Task: estimate the HSE06 result for the (001) face of cotunnite lead(II) chloride [#62] (10.0 Å thick layer).
Answer: γ_surf 0.25 J/m2

Task: estimate the r2SCAN result for arsenic replacing selenium (site 3 of 3) in ordered KTe0.5Se1.5 [#14] (1 out of 12).
Answer: average distance from the dopant site to its nearest neighbor 2.345 angstrom and volume change per atom -1.259 %

Q: What does r2SCAN give for Al substituting for Pd in KNaPdSe2 [Cmc21] (1 in 6)?
A: The a-axis lattice constant is 3.773 angstrom, the b-axis lattice constant is 11.49 angstrom, the c is 11.68 angstrom, the doped-site bond distance d_avg, averaged over the 4 nearest neighbours is 2.444 angstrom and the volume change per atom is 0.908 %.

Task: estimate the PET-OMat-S (machine-learned potential) result for Cu4Hg2Si2S4Te3Se [#1].
Answer: K_0 57 GPa